Formula & Space group & Case & Method & Result \\
\hline
SrBrCl$_{3}$ & P2$_{1}$/m & non-spin-polarized & r2SCAN+rVV10 & volume 30.5 Å³ per atom \\
Lu$_{2}$SiCl$_{2}$ & R-3m & - & hybrid DFT (HSE06) & calculated least direct gap 0.84 eV \\